First-principles data

According to HSE06 on r2SCAN geometries, an O atom (bonded to 1 In and 2 Ga; 2.94 Å from the defect) at an O vacancy (charge +2; the missing O was bonded to 3 Ga; nearest metals Ga at 1.6 Å, Ga at 2.4 Å, Ga at 3.1 Å, In at 3.3 Å and Ga at 3.6 Å) in amorphous ternary oxide containing indium and gallium in a mole ratio of 1 to 5 (remark: such values missed their lab check; a learned potential made the glass; includes a lasting rearrangement of the glass) has a NQCC C_Q for ¹⁷O of 6.41 MHz. At the r2SCAN with semicore states level, an O atom (bonded to 2 In and 1 Ga at 1.83 to 2.28 Å) in a-InGaZnO (In:Ga:Zn = 3:2:1) (quenched sample no. 7, free of defects) (remark: such values missed their lab check; a learned potential made the glass) shows a NQCC C_Q for ¹⁷O of -3.73 MHz. At the r²SCAN level, an O atom (bonded to 2 Ga and 1 Zn; 3.06 Å from the defect) at interstitial H (charge +1; as a hydroxyl; nearest metals Ga at 2.3 Å, Zn at 2.3 Å, Ga at 2.7 Å, Ga at 3.0 Å and Ga at 3.6 Å) in amorphous ternary oxide containing gallium and zinc in a mole ratio of 5 to 1 (remark: such values missed their lab check; a learned potential made the glass) shows a NQCC C_Q for ¹⁷O of 4.23 MHz and an EFG tensor asymmetry of 0.18.